Calculated properties

AlLu [Pm-3m] (-1.6% uniaxial strain along [001]) was studied in r2SCAN, where its N(E) within ~0.2 eV of EF equals 0.366 states/eV per atom, its average Fermi velocity equals 6.903 10⁵ m/s, its energy relative to the unstrained structure equals 0.802 meV atom⁻¹ and its uniaxial stress (+ tensile, − compressive) equals -0.700 GPa. Within TPSS, white tin (Sn) (-3.6% uniaxial strain along [100]) is found to have a N(E) within ~0.2 eV of EF of 0.479 states/eV per atom, an average Fermi velocity of 12.92 10⁵ m/s and a uniaxial stress (+ tensile, − compressive) of -0.100 GPa. Within MS2, PtTiZn [P-3m1] is found to have a N(E) within ~0.2 eV of EF of 0.364 states/eV per atom. Within r2SCAN, C3NbSiW [P3m1] (-0.8% biaxial strain in the (10-10) plane) is found to have a N(E) within ~0.2 eV of EF of 0.395 states/eV per atom, an energy relative to the unstrained structure of 2.288 meV atom⁻¹ and an avg. in-plane stress (+ = tension) of -3.737 GPa. Within PBEsol, Al6ScZr2 [P6/mmm] (on the lattice of ScZr2Ga6) is found to have a N(E) within ~0.2 eV of EF of 0.421 states/eV per atom. Within PBEsol, Pt2CdCu [P4/mmm] is found to have a N(E) within ~0.2 eV of EF of 0.411 states/eV per atom, an average Fermi velocity of 7.233 10⁵ m/s, a Voigt–Reuss–Hill shear modulus of 61.21 GPa, an E_Hill of 166.2 GPa, a c11 of 285.3 GPa and a c12 of 125.9 GPa. Cu2GeMnSe3Te [Cm] was studied in optB86b-vdW, where its N(E) within ~0.2 eV of EF equals 0.144 states/eV per atom, its DOS spin polarization near EF equals 0.32 % and its highest spin moment of any atom equals 4.117 Bohr magnetons. Within OFR2, AuCd-type MoPt (+0.5% uniaxial strain along [001]) is found to have a N(E) within ~0.2 eV of EF of 0.702 states/eV per atom, an average Fermi velocity of 3.822 10⁵ m/s, an energy relative to the unstrained structure of 0.400 meV atom⁻¹ and a uniaxial stress (+ tensile, − compressive) of 2.075 GPa. CoHfNiSi3 [R3m] (at 2 GPa) was studied in HSE06, where its N(E) within ~0.2 eV of EF equals 0.256 states/eV per atom. Within r2SCAN+rVV10, Fe5Ga2Ni [I4/mmm] (-2% biaxial strain in the (100) plane) is found to have a N(E) within ~0.2 eV of EF of 0.511 states/eV per atom, a DOS spin polarization near EF of -62.24 %, a highest spin moment of any atom of 2.644 Bohr magnetons, an energy relative to the unstrained structure of 11.96 meV atom⁻¹ and an avg. in-plane stress (+ = tension) of -8.469 GPa. Within HSE06, AgHf2Ir [P4/mmm] is found to have a N(E) within ~0.2 eV of EF of 0.476 states/eV per atom, an average Fermi velocity of 3.945 10⁵ m/s, a Voigt–Reuss–Hill shear modulus of 71.56 GPa, an E_Hill of 188.7 GPa, a c11 of 310.3 GPa and a c12 of 92.89 GPa. As2BaPt [P2/m] was studied in PBEsol, where its N(E) within ~0.2 eV of EF equals 0.128 states/eV per atom, its Voigt–Reuss–Hill shear modulus equals 30.62 GPa, its E_Hill equals 79.02 GPa, its directionally averaged bare plasma frequency equals 2.466 eV, its direction-averaged ρλ equals 58.37 10⁻¹⁶ Ω m² and its VRH Poisson's ratio equals 0.290. Within r2SCAN, AlMg2Y3 [P-3m1] is found to have a N(E) within ~0.2 eV of EF of 0.870 states/eV per atom, a directionally averaged bare plasma frequency of 3.162 eV, a Drude ħω_p (ab-plane component) of 3.186 eV, an ωp ∥ c of 3.111 eV, a direction-averaged ρλ of 18.65 10⁻¹⁶ Ω m² and an in-plane ρ0 × λ (⊥ c) of 18.80 10⁻¹⁶ Ω m². Within PBEsol, AlGa2N5Sb2 [R3m] is found to have a N(E) within ~0.2 eV of EF of 0.525 states/eV per atom. Within AM05, Nb2VZn [P4/mmm] is found to have a N(E) within ~0.2 eV of EF of 0.876 states/eV per atom and an average Fermi velocity of 3.269 10⁵ m/s. Within r2SCAN, Y4Au3Zn [P4/mmm] is found to have a N(E) within ~0.2 eV of EF of 0.547 states/eV per atom. Cu5TeY [P4/mmm] (on the lattice of YPd5Te) was studied in r2SCAN+SOC, where its N(E) within ~0.2 eV of EF equals 0.442 states/eV per atom. AgAl2Ta [P4/mmm] was studied in LDA, where its N(E) within ~0.2 eV of EF equals 0.302 states/eV per atom and its average Fermi velocity equals 5.492 10⁵ m/s. Fe5Hf [F-43m] (+3.6% uniaxial strain along [110], other dimensions held) was studied in r2SCAN, where its N(E) within ~0.2 eV of EF equals 0.362 states/eV per atom, its DOS spin polarization near EF equals -17.37 %, its highest spin moment of any atom equals 3.080 Bohr magnetons, its energy relative to the unstrained structure equals 14.86 meV atom⁻¹ and its uniaxial stress (+ tensile, − compressive) equals 9.459 GPa. Within PBEsol+SOC, CrMn2Ga [Fm-3m] (remark: doubtful: the result may owe much to the strain of another method's geometry) is found to have a N(E) within ~0.2 eV of EF of 0.938 states/eV per atom, a highest spin moment of any atom of 3.392 Bohr magnetons and a maximum absolute local orbital moment of 0.019 Bohr magnetons. Within PBEsol, Ba2CuO4Zn [P4/mmm] is found to have a N(E) within ~0.2 eV of EF of 0.088 states/eV per atom, a Voigt–Reuss–Hill shear modulus of 26.06 GPa, an E_Hill of 69.96 GPa, a c11 of 151.6 GPa, a c12 of 58.02 GPa and a c13 of 38.73 GPa. CoGa5Hf [P4/mmm] was studied in HSE06 (remark: doubtful: the k-mesh, or the interpolation on it, may be too coarse), where its N(E) within ~0.2 eV of EF equals 0.298 states/eV per atom. PbSnTe3Zn [Imm2] (on the lattice of PbCdSnTe3) was studied in LDA, where its N(E) within ~0.2 eV of EF equals 0.229 states/eV per atom. TiFeNiSi2 [I-4m2] was studied in optPBE-vdW, where its N(E) within ~0.2 eV of EF equals 0.696 states/eV per atom, its Voigt–Reuss–Hill shear modulus equals 77.96 GPa, its E_Hill equals 202.6 GPa, its c11 equals 245.7 GPa, its c12 equals 126.5 GPa and its c13 equals 117.4 GPa.